DFT results

Compound; Symmetry; Method; G-modulus [GPa]; E [GPa]
Fe₅Ti₂WO₁₂; P1; r2SCAN+U; 58; 156
Be₂PH; Pm; r2SCAN+rVV10; 60; 144
Cd2Ge2AsP3; C2; r2SCAN; 37; 94
NbNiB; Pnma; r2SCAN; 171; 424
SrV2O6; C2/m; r2SCAN; 40; 93
α-AgSbS2; C2/c; r2SCAN+rVV10; 12; 31
Co₄Al₂O₉; P3̄c1; r2SCAN; 163; 406
Y3N2; R-3m; r2SCAN+D4; 50; 128
BaCd₁₇Pb; R3m; r2SCAN; 18; 47
ThAsS; P4/nmm; r2SCAN+rVV10; 55; 140
Er₃Co₂Ge₄; C2/m; r2SCAN; 62; 155
NaGaTe2; P3m1; r2SCAN+rVV10; 7; 19
Mg5SeS4; I4/mmm; r2SCAN; 55; 132
LaGd₄Y₃O₈Te₂F₄; P4mm; r2SCAN; 49; 126
PtCuAs; C2/m; r2SCAN; 27; 75
Mg₅Al₁₆O₃; I4/mmm; r2SCAN; 43; 111